Within RPBE on rescaled r2SCAN geometries, a bromine interstitial (Brᵢ) in copper (Cu) (Fm3̄m, cubic) (another low-energy site, Br kicks out an Cu and takes its site, Br next to 9 Cu, host Cu displaced off lattice sites, 0.53 Å from the nearest ideal Cu site) (remark: not checked against measurements; the small cell strains the interstitial, raising its energy) is found to have a relative energy (above r2SCAN's most stable site, which has Br next to 6 Cu, host Cu displaced off the lattice sites; without zero-point energy) of 0.05 eV.
Within RPBE on rescaled r2SCAN geometries, an argon interstitial (Arᵢ) in trinickel silicide (Ni₃Si) (Pm3̄m, cubic) (alternative low-energy site, Ar kicks out a host Si atom and occupies its site, coordinated by 10 Ni and 2 Si, 0.53 Å from the nearest ideal Si position, with host Si displaced off-lattice) (remark: not checked against measurements; the lowest interstitial has a host atom off its site, which may take a high barrier to reach; the small cell strains the interstitial, raising its energy) is found to have a relative energy (above r2SCAN's most stable site, which has Ar next to 11 Ni and 1 Si, one Si atom moved from its own site to a site of Ni, host Ni displaced off the lattice sites; without zero-point energy) of 0.00 eV.